DFT results

At the r2SCAN+rVV10 level, an interstitial W atom in ordered GeSe0.75S0.25 [#2] (an ordered alloy) shows a tungsten Bader net charge at a total defect charge of -4 of 0.62 e.
At the HISS level, an O dangling bond (backed by one Hf) near the interface of amorphous HfO2 on monolayer WS2 (1.4 Å into the amorphous HfO2 from interface 1, total charge 0, reaction: O-H → bare O + H on a nearby anion) (remark: one path at one site in one model; the atom ends bonded to another, not bare; the end is hardly a minimum; not checked against measurements) shows a reverse activation energy of 0.03 eV and a reaction energy, ΔE of 0.81 eV.
At the r2SCAN ΔSCF on r2SCAN+rVV10 geometries level, a C atom (in C2CoNO3; bonded to O and Co; one of 2 alike) of the adsorbed product of the step Co(CO)3(NO) → Co(CO)2(NO)* + CO on β-Si3N4(0001) surface with 6.0 NH2 and 6.0 NH groups per nm² (coverage 0.67 per nm²) (remark: not checked against measurements; the product may have lower forms) shows a ΔEIS(C 1s) relative to C bonded to O and Co in gaseous Co(CO)3(NO) of -1.82 eV.
At the HSE06 on r2SCAN geometries level, an O atom (bonded to 1 In and 2 Ga at 1.79 to 2.02 Å) in amorphous In-Ga oxide (In:Ga = 1:5) (defect-free, quenched sample 3) (remark: such values missed their lab check; a learned potential made the glass) shows a C_Q (e²qQ/h) of ¹⁷O of 6.03 MHz.
According to r2SCAN, Cu migration by the vacancy mechanism in Ni2Si [Pnma] (on Ni's site, paired with a vacancy of Ni, axes b < a < c) (remark: this method missed its lab check) has an Ea for diffusion at constant cv of 1.14 eV.
At the HSE06 level, a complex of substitutional Zr on the La site and substitutional N on the O site in A-type La2O3 (charge +1, spin 1/2, on the O site with 6 La at a mean 2.73 Å, about C1 symmetry, nucleus: O with 1 Zr at 2.13 Å and 3 La at 2.46 to 2.58 Å, 2.65 Å from the atom with the most spin) (remark: this charge is never the stable one) shows an oxygen-17 hyperfine interaction tensor eigenvalue closest to zero of -8.38 MHz, a ¹⁷O A-tensor eigenvalue of intermediate magnitude of -8.51 MHz, a principal component of A(¹⁷O) with the largest absolute value of -45.2 MHz and a core-polarization contribution to the ¹⁷O isotropic hyperfine coupling constant of 10.3 MHz.
According to LDA, polar orthorhombic (Pca21) ZrO2 with Y on 6.25% of the cation sites and W on 3.12% of the cation sites (stress-free, one quasi-random Zr29Y2WO64 cell, single domain, axis 1 the long one and 3 along the polarization as counted from fluorite) (remark: not checked against measurements) has a piezoelectric tensor component d33 of -3.6 pm/V, a piezoelectric tensor component d31 of -1.1 pm/V, a piezoelectric tensor component d32 of -2.8 pm/V, a piezoelectric tensor component d15 of -1.9 pm/V, a piezoelectric tensor component d24 of 9.4 pm/V and a clamped-film piezoelectric coefficient d33,f along c of -5.00 pm/V.
According to rev-vdW-DF2, CHCNH adsorbed on Co/Si-terminated CoSi2(110) (remark: this method missed its lab check) has a formation energy w.r.t. CH4(g) + NH3(g) + H2(g) of 2.88 eV.